B$_{4}$P$_{3}$As (space group R3m) | DFT (PBEsol) | isotropic aggregate V$_{S}$ 6.486 km s⁻¹ | elastic-constant Debye temperature T$_{D}$ 924.6 K
MnIrP (space group P-62m) | DFT (PBEsol) | isotropic aggregate V$_{S}$ 2.567 km s⁻¹ | elastic-constant Debye temperature T$_{D}$ 365.1 K
sodium hydrogen selenide (space group P2$_{1}$/m) | DFT (PBEsol) | isotropic aggregate V$_{S}$ 1.540 km s⁻¹ | elastic-constant Debye temperature T$_{D}$ 193.6 K
CaMg$_{5}$Se$_{6}$ (space group C2/m) | DFT (PBEsol) | isotropic aggregate V$_{S}$ 3.118 km s⁻¹ | elastic-constant Debye temperature T$_{D}$ 372.4 K